DFT results

PBEsol + Landauer transport run on C at the (101̄2)[12̄10] symmetric tilt boundary in hexagonal close-packed Ru, interstitially segregated, 2.92 solute atoms per square nanometre (remark: the same calculation in r2SCAN missed its lab check on pure metals' clean boundaries; may not be converged) finished: impurity-induced excess boundary resistance (resistance × area) = 0.001 fΩ m², resistance-area product = 0.545 fΩ m², electron reflection coefficient R (mean) = 48.5 %, Landauer conductance divided by cross-sectional area = 0.8901 ×10¹⁵ S/m²
LDA + Landauer transport run on Co at the Σ13 (431)[-111] symmetric tilt grain boundary in fcc Cu, substituting for Cu, 1.02 solute atoms per nm² (remark: the same calculation in r2SCAN missed its lab check on pure metals' clean boundaries; the functionals differ widely on the added resistance; what a magnetic solute adds depends strongly on the functional; may not be converged) finished: impurity-induced excess boundary resistance (resistance × area) = 0.108 fΩ m², resistance-area product = 0.245 fΩ m², electron reflection coefficient R (mean) = 22.1 %, Landauer conductance divided by cross-sectional area = 0.9028 ×10¹⁵ S/m²